hybrid DFT (HSE06) run on a stack of amorphous HfO2 between TaN(001) electrodes, interface 1 (remark: one small model of the interface; this method failed its lab check on electron barriers) finished: p-type Schottky barrier height (Fermi level to oxide VBM) = 4.27 eV
LAK run on stack of monoclinic HfO2(010) between Mo(110) electrodes with 5.6 more O per nm², interface ID: 1 (remark: one small model of the interface; the same calculation in HSE06 failed its lab check on electron barriers) finished: p-type Schottky barrier height (Fermi level to oxide VBM) = 3.34 eV
hybrid DFT (HSE06) run on stack of monoclinic HfO2(010) between TiN(001) electrodes with 3.7 more O per nm², interface ID: 2 (remark: one small model of the interface; this method failed its lab check on electron barriers) finished: p-type Schottky barrier height (Fermi level to oxide VBM) = 3.72 eV
hybrid DFT (HSE06) run on a stack of monoclinic ZrO2(010) between TiN(001) electrodes with 5.5 more O per nm², interface 1 (remark: one small model of the interface; this method failed its lab check on electron barriers) finished: p-type Schottky barrier height (Fermi level to oxide VBM) = 3.53 eV